First-principles data

crystal, system, functional, remark, result
Σ11 (77-1)/(-5-57)[1-10] asymmetric tilt grain boundary in diamond-cubic Si, -, r2SCAN, not checked against measurements; a lower structure may exist; may depend on the cell's size, work of separation relative to the crystal's relaxed free surfaces 2.67 J/m^2
amorphous TiO2 with 4.1 OH/nm², "reaction O-H* + Hf(NMe2)4 → O-Hf(NMe2)3* + HNMe2 (Hf(NMe2)4 = tetrakis(dimethylamido)hafnium), 1.46 nm² cell", r2SCAN+rVV10, one patch of a glass that a learned potential made, bond distance of the new Hf-O bond in the final state 2.00 Å